Computed values

According to B3LYP-D4/C-PCM with no outer waters, [MnF3(OH)]²⁻ dissolved in water (tetrahedral, sextet) has a highest harmonic frequency of 3816 1/cm. At the B3LYP-D4/C-PCM with no outer waters level, [AlF4(H2O)2]⁻ dissolved in water (octahedral, singlet) shows a highest harmonic frequency of 3834 1/cm. At the B3LYP-D4/C-PCM with no outer waters level, [Cu(C7H3NO4)(H2O)]⁻ dissolved in water (distorted T-shaped, singlet, ligand bound by 1 carboxyl O and 1 ring N; ligand, in any protonation state: dipicolinate) shows a highest harmonic frequency of 3796 1/cm. At the B3LYP-D4/C-PCM with no outer waters level, [Ce(OH)(H2O)7]3+ (solvent: water) (dodecahedral, singlet) shows a highest harmonic frequency of 3826 1/cm. According to B3LYP-D4/C-PCM with no outer waters, [Fe(C2H6O2)(H2O)4]3+ (solvent: water) (octahedral, sextet, ligand bound by 2 alcohol OH, protonated at coordinated alcohol O ×2; ligand, in any protonation state: ethylene glycol) has a highest harmonic frequency of 3792 1/cm. At the B3LYP-D4/C-PCM with no outer waters level, aqueous [In(CH4N2S)(H2O)5]³⁺ (octahedral, singlet, ligand bound by 1 S; ligand, in any protonation state: thiourea) shows a highest harmonic frequency of 3795 1/cm. According to B3LYP-D4/C-PCM with no outer waters, [Ce(C5H7O2)(OH)(H2O)5]⁺ in aqueous solution (dodecahedral, doublet, ligand bound by 2 carbonyl O; ligand, in any protonation state: acetylacetonate) has a highest harmonic frequency of 3866 1/cm. At the B3LYP-D4/C-PCM with no outer waters level, [Mn(NH3)2(H2O)4]3+ (solvent: water) (octahedral, quintet) shows a highest harmonic frequency of 3814 1/cm.